DFT results

Cd₃PbS₄ (Pm-3m) was studied in GGA-PBEsol (remark: doubtful: the cell and its end members may not have kept one structure), where its energy of mixing from PbS and CdS in the Fm-3m structure equals 52.88 meV/atom.